Simulation summary

PET-OMAD-S (machine-learned potential) gives a (100) slab of orthorhombic ordered W<sub>0.5</sub>Mo<sub>0.5</sub>N in Imm2, orthorhombic (7.2-Å-thick slab) a specific surface energy of 2.0 J/m^2.

GGA-PBEsol gives a (100) slab of tetragonal germanium dioxide (6.6-Å-thick slab) a specific surface energy of 1.1 J/m^2.

MACE-MPA-0 (machine-learned potential) predicts that the (001) surface of ZrAgGe in I4/mmm (14.3 Å film) has a specific surface energy of 1.4 J/m^2.

GGA-PBEsol gives a (110) slab of cubic ordered Ba<sub>0.5</sub>Ca<sub>0.5</sub> in Pm-3m, cubic (13.1-Å-thick slab) a specific surface energy of 0.4 J/m^2.

WC gives a (10-10) slab of trigonal CuAl<sub>3</sub> in P-3m1, trigonal (7.3-Å-thick slab) (remark: doubtful: it includes the strain energy of another functional's geometry) a specific surface energy of 0.7 J/m^2.

GGA-PBEsol predicts that a (111) slab of cubic K (potassium) in Im-3m, cubic (10.5-Å-thick slab) has a specific surface energy of 0.2 J/m^2. As measured, K (bcc, Im-3m) has a mean surface energy of 0.149 J/m².

GGA-PBE gives a (100) slab of tetragonal BaPtSi<sub>3</sub> in I4mm, tetragonal (4.4-Å-thick slab) (remark: doubtful: it includes the strain energy of another functional's geometry) a specific surface energy of 0.7 J/m^2.

EAM (force field) gives the (100) surface of PdAu3 in C2/m (14.1 Å film) a specific surface energy of 1.0 J/m^2.

SevenNet-l3i5 (machine-learned potential) predicts that a (010) slab of orthorhombic GdY<sub>5</sub> in Amm2, orthorhombic (3.6-Å-thick slab) (remark: doubtful) has a specific surface energy of 0.8 J/m^2.

PET-MAD-S 1.6 (machine-learned potential) gives a (100) slab of tetragonal SrCdSbF in P4/nmm, tetragonal (8.9-Å-thick slab) a specific surface energy of 0.6 J/m^2.

GGA-PBEsol gives a (100) slab of orthorhombic Cr<sub>3</sub>B<sub>4</sub> in Immm, orthorhombic (5.8-Å-thick slab) (remark: doubtful) a specific surface energy of 4.0 J/m^2.

GGA-PBEsol predicts that the (100) surface of Sc3InN4 in I4/mmm (11.3 Å film) has a specific surface energy of 1.2 J/m^2.

GGA-PBEsol gives a (10-10) slab of vanadium aluminum carbide MAX phase in P6<sub>3</sub>/mmc, hexagonal (10.0-Å-thick slab) a specific surface energy of 3.4 J/m^2.

GGA-PBEsol gives a (11-20) slab of rhombohedral ZrSiC<sub>2</sub> in R3m, rhombohedral (4.9-Å-thick slab) a specific surface energy of 1.8 J/m^2.

GGA-PBEsol gives a (11-20) slab of hcp aluminum (5.7-Å-thick slab) (remark: doubtful: it includes the strain energy of another functional's geometry) a specific surface energy of 1.1 J/m^2. In experiments on Al (Fm-3m), the mean surface energy is 0.98 J/m².

PET-OMAD-S (machine-learned potential) predicts that a (110) slab of tetragonal YInN<sub>2</sub> in P4/mmm, tetragonal (7.2-Å-thick slab) has a specific surface energy of 1.0 J/m^2.

MACE-MPA-0 (machine-learned potential) gives a (111) slab of cubic NiAs<sub>2</sub> (nickel diarsenide) in Fm-3m, cubic (10.0-Å-thick slab) a specific surface energy of 0.3 J/m^2.

BLYP predicts that a (001) slab of monoclinic YNbO<sub>4</sub> (yttrium niobate) in P2/c, monoclinic (10.5-Å-thick slab) (remark: doubtful: it includes the strain energy of another functional's geometry) has a specific surface energy of 0.5 J/m^2.

PW91 gives a (10-10) slab of PdCoO<sub>2</sub> delafossite (6.6-Å-thick slab) (remark: doubtful: it includes the strain energy of another functional's geometry) a specific surface energy of 1.9 J/m^2.

GGA-PBEsol gives a (100) slab of orthorhombic Ag<sub>2</sub>CuSn in Pmn2<sub>1</sub>, orthorhombic (9.2-Å-thick slab) a specific surface energy of 0.8 J/m^2.

r²SCAN predicts that the (010) surface of PdAuSn8 in C222 (17.3 Å film) has a specific surface energy of 0.4 J/m^2.

GGA-PBEsol predicts that a (100) slab of monoclinic Ru<sub>5</sub>Rh in C2/m, monoclinic (19.6-Å-thick slab) has a specific surface energy of 3.0 J/m^2.

PET-OMAD-S (machine-learned potential) predicts that a (110) slab of tetragonal silver gallium sulfide (8.2-Å-thick slab) has a specific surface energy of 0.4 J/m^2.

GGA-PBE predicts that a (001) slab of orthorhombic Ti<sub>2</sub>Pd<sub>3</sub> in Cmcm, orthorhombic (9.1-Å-thick slab) (remark: doubtful: it includes the strain energy of another functional's geometry) has a specific surface energy of 1.5 J/m^2.